Within RPBE ΔSCF on r2SCAN+rVV10 geometries, a surface Ru atom (bonded to 9 Ru, and to O of the adsorbate; 1.2 Å below the adsorbate-free surface's top heavy atom) beside reacted SOCl2 (split into OS (on Ru) and 2 × Cl (on Ru)) on Ru(0001)-(2×2) with 0.25 ML of O in hcp sites (0.99 nm⁻² coverage) (remark: other products may be lower) is found to have a BE(Ru 3d5/2) relative to the Fermi edge with single-line experimental calibration of 279.79 eV and a Ru 3d5/2 BE shift from the substrate signal of -0.20 eV.